formula & space group & functional & result \\
\hline
Pd$_{3}$PtIn$_{2}$Te$_{6}$ & P$\bar{3}$m1, no. 164 & HSE06 & calculated band gap E$_{g}$ 0.0 eV \\
Cr$_{3}$RuRh$_{2}$ & P4/mmm, no. 123 & r2SCAN & V$_{zz}$(Ru) 2.11 ×10²¹ V/m²; η$_{Q}$(Ru) 0.00; Ru NQCC (absolute value) 23.5 MHz; max. NQR freq. (Ru) 7.05 MHz; V$_{zz}$(Rh) 3.18 ×10²¹ V/m²; η$_{Q}$(Rh) 0.00 \\
CrTa$_{2}$O$_{6}$ & P$\bar{1}$, no. 2 & r2SCAN+U shifted to the HSE06 gap & refractive index n at 12° from [010] (λ = 589 nm) 1.11; RI at 589 nm (vibration direction 13° from a) 1.14; refractive index along c* at a wavelength of 589 nm 2.69 \\
NbCr$_{4}$Ga & F$\bar{4}$3m, no. 216 & r2SCAN & calculated band gap E$_{g}$ 0.0 eV \\